Simulation summary

UPTe (space group I4/mmm, No. 139) by HSE06 hybrid DFT => computed band gap 0.00 eV
Li2ScPuTe4 (space group P2/m, No. 10) by r2SCAN+rVV10 => computed band gap 0.57 eV